Calculated properties

At the DFT (r2SCAN) level, an In atom (bonded to 5 O and 1 H; to 6 O without the defect; 2.33 Å from the defect) at an O vacancy holding one H (charge -1; as H on metal; the missing O was bonded to 3 In and 1 Zn; nearest metals Zn at 1.6 Å, In at 1.9 Å, In at 2.4 Å, In at 2.4 Å and Ga at 3.5 Å) in amorphous InGaZnO4 (remark: not checked against measurements; a learned potential made the glass; metals trap two of the electrons, and in HSE06 such forms are almost never as stable as charge +1; without the cell's charged background, about 0.2 eV higher per unit of positive charge; with the core hole its sign may differ) shows an initial-state contribution to the In 1s binding energy shift from the average over In atoms in the defect-free film of 0.01 eV and an In 1s binding energy shift without final-state effects, relative to the same atom in the absence of the defect of 0.16 eV.